r2SCAN gives IrMnHf₂ (space group P4/mmm, #123) a real dielectric function ε1(633 nm) of 15 and a dielectric loss factor ε″ at 633 nm wavelength of 25.

r2SCAN predicts that YIr2Al2 (space group P4/nmm) has a real dielectric function ε1(633 nm) of 1.9 and a dielectric loss factor ε″ at 633 nm wavelength of 24.

r2SCAN predicts that CaYPt (space group C2/m) has a real dielectric function ε1(633 nm) of -4.6 and a dielectric loss factor ε″ at 633 nm wavelength of 14.

r2SCAN predicts that Y3Mg3CuAgAl (space group P-6) has a real dielectric function ε1(633 nm) of -9.4 and a dielectric loss factor ε″ at 633 nm wavelength of 19.

r2SCAN predicts that Ga₄Ni₄La₃ (space group I4̄3m, #217) has a real dielectric function ε1(633 nm) of -0.20 and a dielectric loss factor ε″ at 633 nm wavelength of 24.

r2SCAN predicts that NbTiC (space group P3m1, #156) has a real dielectric function ε1(633 nm) of 5.6 and a dielectric loss factor ε″ at 633 nm wavelength of 22.

r2SCAN gives PrRu2Al10 (space group Cmcm) a real dielectric function ε1(633 nm) of 12 and a dielectric loss factor ε″ at 633 nm wavelength of 34.

r2SCAN gives SnNbTi (space group P6₃/mmc, #194) a real dielectric function ε1(633 nm) of 0.23 and a dielectric loss factor ε″ at 633 nm wavelength of 23.

r2SCAN predicts that Mg₅Ca (space group F4̄3m, #216) has a real dielectric function ε1(633 nm) of -24 and a dielectric loss factor ε″ at 633 nm wavelength of 9.0.

r2SCAN predicts that Au₂PdMg₄Li (space group R3̄m, #166) has a real dielectric function ε1(633 nm) of -13 and a dielectric loss factor ε″ at 633 nm wavelength of 7.0.

r2SCAN predicts that InZnPd₂ (space group P4/mmm, #123) has a real dielectric function ε1(633 nm) of -7.5 and a dielectric loss factor ε″ at 633 nm wavelength of 3.8.

r2SCAN gives Al₈Fe₄Ho (space group I4/mmm, #139) a real dielectric function ε1(633 nm) of 0.07 and a dielectric loss factor ε″ at 633 nm wavelength of 18.